Calculations on an O atom (bonded to 1 In and 2 Ga; 3.85 Å from the defect) at interstitial H (charge -1; as H on metal; nearest metals In at 1.7 Å, Zn at 3.0 Å, Ga at 3.2 Å, Zn at 3.4 Å and Zn at 3.5 Å) in amorphous InGaZnO4 cooled from the melt at 270 K/ps with HSE06 on r2SCAN geometries (remark: such values missed their lab check; a learned potential made the glass; usually not the lowest form at this charge) yield a NQCC C_Q for ¹⁷O of 5.63 MHz.
With LAK on r2SCAN geometries, we obtain for an O atom (bonded to 2 Ga and 1 Zn; 2.82 Å from the defect) at an O vacancy holding one H (charge -1; as H on metal; the missing O was bonded to 3 Ga; nearest metals Ga at 1.8 Å, Ga at 2.4 Å, Ga at 2.5 Å, Ga at 2.6 Å and Zn at 3.0 Å) in amorphous Ga-Zn oxide (Ga:Zn = 2:1) (remark: such values missed their lab check; a learned potential made the glass; metals trap two of the electrons, and in HSE06 such forms are almost never as stable as charge +1; the sign means little, as η is near 1) a NQCC C_Q for ¹⁷O of 4.12 MHz.
Calculations on an O atom (bonded to 3 Ga and 1 Zn at 1.92 to 2.21 Å) in amorphous In-Ga-Zn oxide (In:Ga:Zn = 1:2:1) (defect-free, quenched sample 1) with r2SCAN with semicore states (remark: such values missed their lab check; a learned potential made the glass) yield a NQCC C_Q for ¹⁷O of 3.76 MHz.
Calculations on an O atom (bonded to 2 In and 1 Ga; 3.07 Å from the defect) at interstitial H (charge -1; as H on metal; nearest metals In at 1.8 Å, Ga at 2.7 Å, In at 2.8 Å, Ga at 2.9 Å and Ga at 3.1 Å) in amorphous InGaO_x (In/Ga = 1/1) with LAK on r2SCAN geometries (remark: such values missed their lab check; a learned potential made the glass; usually not the lowest form at this charge) yield a NQCC C_Q for ¹⁷O of 5.07 MHz.
With DFT (r2SCAN), we obtain for an O atom (bonded to 1 In and 3 Zn; 3.56 Å from the defect) at an O vacancy (charge +2; the missing O was bonded to 1 In and 3 Zn; nearest metals Zn at 2.3 Å, Zn at 2.3 Å, Zn at 2.5 Å, In at 2.5 Å and Zn at 3.0 Å) in amorphous In-Zn oxide (In:Zn = 1:1) (remark: such values missed their lab check; a learned potential made the glass) a NQCC C_Q for ¹⁷O of 2.20 MHz and an EFG asymmetry parameter η of 0.22.
With r2SCAN with semicore states, we obtain for an O atom (bonded to 1 In, 1 Ga and 1 Zn at 1.88 to 2.06 Å) in amorphous In-Ga-Zn oxide (In:Ga:Zn = 1:1:2) (defect-free, quenched sample 5) (remark: such values missed their lab check; a learned potential made the glass) a NQCC C_Q for ¹⁷O of 5.40 MHz.
With HSE06 on r2SCAN geometries, we obtain for an O atom (bonded to 1 In and 3 Zn; 3.42 Å from the defect) at interstitial H (charge -1; as a hydroxyl; nearest metals Zn at 2.0 Å, Zn at 2.2 Å, Zn at 2.6 Å, In at 2.6 Å and Zn at 2.7 Å) in amorphous InZnO_x (In/Zn = 1/3) (remark: such values missed their lab check; a learned potential made the glass; it may ionize in a larger cell; metals trap two of the electrons, and in HSE06 such forms are almost never as stable as charge +1) a NQCC C_Q for ¹⁷O of 3.50 MHz.
With LAK on r2SCAN geometries, we obtain for an O atom (bonded to 2 In, 1 Ga and 1 Zn; 3.15 Å from the defect) at an O vacancy (charge +2; the missing O was bonded to 2 In and 2 Zn; nearest metals In at 2.0 Å, Zn at 2.4 Å, In at 2.7 Å, Zn at 2.8 Å and In at 3.4 Å) in amorphous In-Ga-Zn-O (In:Ga:Zn = 4:1:1) (remark: such values missed their lab check; a learned potential made the glass; includes a lasting rearrangement of the glass) a NQCC C_Q for ¹⁷O of -1.03 MHz.
With LAK on r2SCAN geometries, we obtain for an O atom (of a hydroxyl; neighbours Ga at 1.92 Å (which has 4 O), Ga at 2.22 Å (5 O), In at 2.47 Å (4 O); H at 0.969 Å; 0.97 Å from the defect) at interstitial H (charge -1; as a hydroxyl; nearest metals Ga at 2.4 Å, Ga at 2.5 Å, In at 2.7 Å, Ga at 2.8 Å and In at 3.0 Å) in amorphous In-Ga oxide (In:Ga = 3:1) (remark: such values missed their lab check; a learned potential made the glass; it may ionize in a larger cell; metals trap two of the electrons, and in HSE06 such forms are almost never as stable as charge +1; includes a lasting rearrangement of the glass) a NQCC C_Q for ¹⁷O of -6.78 MHz and an EFG asymmetry parameter η of 0.33.
Calculations on an O atom (bonded to 4 Zn; 3.01 Å from the defect) at an O vacancy holding two H (charge +2; as one H on metal and a hydroxyl; the missing O was bonded to 4 Zn; nearest metals Zn at 2.1 Å, Zn at 2.2 Å, Zn at 2.3 Å, Zn at 2.8 Å and Zn at 3.7 Å) in amorphous GaZnO_x (Ga/Zn = 1/5) with LAK on r2SCAN geometries (remark: such values missed their lab check; a learned potential made the glass) yield a NQCC C_Q for ¹⁷O of -2.45 MHz.
Calculations on an O atom (bonded to 2 In and 2 Zn; 2.86 Å from the defect) at an O vacancy (charge +2; the missing O was bonded to 3 In and 1 Zn; nearest metals In at 2.3 Å, Zn at 2.5 Å, In at 2.7 Å, In at 3.2 Å and In at 3.3 Å) in amorphous InZnO_x (In/Zn = 1/2) with HSE06 on r2SCAN geometries (remark: such values missed their lab check; a learned potential made the glass) yield a NQCC C_Q for ¹⁷O of 3.28 MHz.
Calculations on an O atom (neighbours Ga at 1.89 Å (which has 4 O), Ga at 1.92 Å (4 O), In at 2.25 Å (5 O), In at 2.53 Å (5 O); 2.51 Å from the defect) at an O vacancy (charge +2; the missing O was bonded to 1 In and 3 Ga; nearest metals In at 2.0 Å, Ga at 2.2 Å, Ga at 2.4 Å, Ga at 2.8 Å and Ga at 3.3 Å) in amorphous InGaO_x (In/Ga = 1/5) with LAK on r2SCAN geometries (remark: such values missed their lab check; a learned potential made the glass; includes a lasting rearrangement of the glass; the sign means little, as η is near 1) yield a NQCC C_Q for ¹⁷O of 2.83 MHz and an EFG asymmetry parameter η of 0.95.
Calculations on an O atom (bonded to 3 Ga; 2.42 Å from the defect) (the higher in coupling of 2 such) at an O vacancy holding one H (charge -1; as H on metal; the missing O was bonded to 3 Ga; nearest metals Ga at 1.3 Å, Ga at 1.8 Å, Ga at 2.5 Å, Ga at 3.0 Å and Ga at 3.1 Å) in amorphous Ga2O3 with LAK on r2SCAN geometries (remark: such values missed their lab check; a learned potential made the glass; metals trap two of the electrons, and in HSE06 such forms are almost never as stable as charge +1) yield a NQCC C_Q for ¹⁷O of 5.48 MHz.
Calculations on an O atom (bonded to 1 In, 1 Ga and 1 Zn at 1.85 to 2.17 Å) in amorphous In-Ga-Zn oxide (In:Ga:Zn = 1:3:2) (defect-free, quenched sample 7) with HSE06 on r2SCAN geometries (remark: such values missed their lab check; a learned potential made the glass) yield a NQCC C_Q for ¹⁷O of 3.52 MHz.
With LAK on r2SCAN geometries, we obtain for an O atom (of a hydroxyl; neighbours Ga at 1.88 Å (which has 4 O), In at 2.36 Å (5 O); H at 0.993 Å; 0.99 Å from the defect) at an O vacancy holding two H (charge +2; as one H on metal and a hydroxyl; the missing O was bonded to 3 In and 1 Ga; nearest metals Ga at 1.7 Å, In at 2.3 Å, In at 2.6 Å, In at 2.9 Å and In at 3.3 Å) in amorphous In-Ga-Zn-O (In:Ga:Zn = 3:1:1) (remark: such values missed their lab check; a learned potential made the glass) a NQCC C_Q for ¹⁷O of 5.97 MHz and an EFG asymmetry parameter η of 0.48.
With LAK on r2SCAN geometries, we obtain for an O atom (bonded to 2 In and 2 Zn; 3.62 Å from the defect) at interstitial H (charge -1; as a hydroxyl; nearest metals Zn at 2.4 Å, Zn at 2.6 Å, Ga at 2.7 Å, In at 2.8 Å and In at 2.8 Å) in amorphous In-Ga-Zn-O (In:Ga:Zn = 4:2:3) (remark: such values missed their lab check; a learned potential made the glass; metals trap two of the electrons, and in HSE06 such forms are almost never as stable as charge +1) a NQCC C_Q for ¹⁷O of -1.81 MHz.
Calculations on an O atom (bonded to 2 In, 1 Ga and 1 Zn; 2.74 Å from the defect) at an O vacancy (charge 0; the missing O was bonded to 2 In and 1 Ga; nearest metals In at 1.5 Å, In at 1.6 Å, Ga at 2.9 Å, Ga at 3.1 Å and In at 3.4 Å) in amorphous In-Ga-Zn-O (In:Ga:Zn = 3:1:2) with LAK on r2SCAN geometries (remark: such values missed their lab check; a learned potential made the glass; it may ionize in a larger cell; includes a lasting rearrangement of the glass) yield a NQCC C_Q for ¹⁷O of 2.66 MHz.
With DFT (r2SCAN), we obtain for an O atom (bonded to 4 In; 3.61 Å from the defect) at interstitial H (charge -1; as a hydroxyl; nearest metals Zn at 2.7 Å, In at 2.8 Å, In at 2.8 Å, In at 2.8 Å and Zn at 2.9 Å) in amorphous In-Ga-Zn-O (In:Ga:Zn = 5:1:3) (remark: such values missed their lab check; a learned potential made the glass; it may ionize in a larger cell; metals trap two of the electrons, and in HSE06 such forms are almost never as stable as charge +1; includes a lasting rearrangement of the glass) a NQCC C_Q for ¹⁷O of 1.90 MHz and an EFG asymmetry parameter η of 0.53.
With HSE06 on r2SCAN geometries, we obtain for an O atom (bonded to 3 In at 2.07 to 2.10 Å) in amorphous InGaO_x (In/Ga = 2/1) (pristine, quenched model 2) (remark: such values missed their lab check; a learned potential made the glass) a NQCC C_Q for ¹⁷O of 3.46 MHz.
With LAK on r2SCAN geometries, we obtain for an O atom (bonded to 1 In and 3 Zn; 3.73 Å from the defect) at interstitial H (charge -1; as a hydroxyl; nearest metals Zn at 2.3 Å, Zn at 2.5 Å, In at 2.7 Å, In at 2.9 Å and In at 2.9 Å) in amorphous InZnO_x (In/Zn = 2/1) (remark: such values missed their lab check; a learned potential made the glass; it may ionize in a larger cell; metals trap two of the electrons, and in HSE06 such forms are almost never as stable as charge +1; includes a lasting rearrangement of the glass) a NQCC C_Q for ¹⁷O of -1.23 MHz.
Calculations on an O atom (bonded to 4 In at 2.04 to 2.35 Å) in amorphous In-Ga-Zn oxide (In:Ga:Zn = 2:1:1) (defect-free, quenched sample 6) with DFT (r2SCAN) (remark: such values missed their lab check; a learned potential made the glass) yield a NQCC C_Q for ¹⁷O of -2.38 MHz and an EFG asymmetry parameter η of 0.14.
With LAK on r2SCAN geometries, we obtain for an O atom (bonded to 3 Zn; 3.28 Å from the defect) at an O vacancy holding two H (charge 0; as two H on metals; the missing O was bonded to 1 In, 1 Ga and 2 Zn; nearest metals Ga at 1.9 Å, Zn at 2.1 Å, Zn at 2.1 Å, In at 2.4 Å and Zn at 3.3 Å) in amorphous In-Ga-Zn-O (In:Ga:Zn = 2:1:3) (remark: such values missed their lab check; a learned potential made the glass) a NQCC C_Q for ¹⁷O of -1.94 MHz.
Calculations on an O atom (neighbours Ga at 1.90 Å (which has 4 O), Ga at 1.90 Å (5 O), Ga at 2.12 Å (5 O), Zn at 2.14 Å (4 O); 3.09 Å from the defect) at an O vacancy (charge +2; the missing O was bonded to 3 Ga and 1 Zn; nearest metals Ga at 2.1 Å, Ga at 2.3 Å, Ga at 2.8 Å, Zn at 2.9 Å and Ga at 3.1 Å) in amorphous GaZnO_x (Ga/Zn = 5/1) with HSE06 on r2SCAN geometries (remark: such values missed their lab check; a learned potential made the glass; includes a lasting rearrangement of the glass) yield a NQCC C_Q for ¹⁷O of 3.72 MHz and an EFG asymmetry parameter η of 0.54.
Calculations on an O atom (bonded to 4 In; 3.23 Å from the defect) at interstitial H (charge +1; as a hydroxyl; nearest metals In at 2.4 Å, Zn at 2.5 Å, In at 2.6 Å, Zn at 2.9 Å and In at 3.2 Å) in amorphous InZnO_x (In/Zn = 5/1) with HSE06 on r2SCAN geometries (remark: such values missed their lab check; a learned potential made the glass) yield a NQCC C_Q for ¹⁷O of 1.35 MHz.
With DFT (r2SCAN), we obtain for an O atom (bonded to 3 In and 1 Ga; 3.33 Å from the defect) at interstitial H (charge +1; as a hydroxyl; nearest metals Ga at 2.4 Å, Ga at 2.7 Å, In at 2.7 Å, Zn at 2.8 Å and Ga at 2.9 Å) in amorphous In-Ga-Zn-O (In:Ga:Zn = 2:3:1) (remark: such values missed their lab check; a learned potential made the glass) a NQCC C_Q for ¹⁷O of -2.02 MHz and an EFG asymmetry parameter η of 0.88.
With LAK on r2SCAN geometries, we obtain for an O atom (bonded to 3 In; 2.83 Å from the defect) (the higher in coupling of 2 such) at interstitial H (charge +1; as a hydroxyl; nearest metals In at 2.7 Å, In at 2.8 Å, In at 3.1 Å, In at 3.2 Å and In at 3.2 Å) in amorphous In2O3 (remark: such values missed their lab check; a learned potential made the glass; includes a lasting rearrangement of the glass; the sign means little, as η is near 1) a NQCC C_Q for ¹⁷O of -5.14 MHz.
With LAK on r2SCAN geometries, we obtain for an O atom (bonded to 2 Ga and 1 Zn; 3.45 Å from the defect) at an O vacancy (charge +2; the missing O was bonded to 1 In and 2 Zn; nearest metals In at 2.3 Å, Zn at 2.6 Å, Zn at 2.9 Å, Zn at 2.9 Å and Zn at 3.1 Å) in amorphous In-Ga-Zn-O (In:Ga:Zn = 1:3:6) (remark: such values missed their lab check; a learned potential made the glass) a NQCC C_Q for ¹⁷O of 4.32 MHz.
Calculations on an O atom (bonded to 4 In; 3.66 Å from the defect) at interstitial H (charge -1; as a hydroxyl; nearest metals In at 2.6 Å, Ga at 2.6 Å, Ga at 2.8 Å, In at 2.8 Å and In at 3.1 Å) in amorphous In-Ga-Zn-O (In:Ga:Zn = 10:1:1) with DFT (r2SCAN) (remark: such values missed their lab check; a learned potential made the glass; it may ionize in a larger cell; metals trap two of the electrons, and in HSE06 such forms are almost never as stable as charge +1; includes a lasting rearrangement of the glass) yield a NQCC C_Q for ¹⁷O of 2.23 MHz and an EFG asymmetry parameter η of 0.25.
With LAK on r2SCAN geometries, we obtain for an O atom (bonded to 2 Ga and 1 Zn; 1.70 Å from the defect) at interstitial H (charge +1; as a hydroxyl; nearest metals Zn at 2.3 Å, Zn at 2.5 Å, In at 2.7 Å, Ga at 2.9 Å and Ga at 3.0 Å) in amorphous In-Ga-Zn oxide (In:Ga:Zn = 2:2:1) (remark: such values missed their lab check; a learned potential made the glass; includes a lasting rearrangement of the glass) a NQCC C_Q for ¹⁷O of -3.42 MHz.